Calculated properties

monoclinic Y5ZrSb6 (No. 12) / r²SCAN+rVV10 / N_4d(EF) of Y in states/(eV·Y atom) 0.26 / N_4d(EF) of Zr in states/(eV·Zr atom) 0.72 / N_5s(EF) of Sb in states/(eV·Sb atom) 0.002 / N_5p(EF) of Sb in states/(eV·Sb atom) 0.084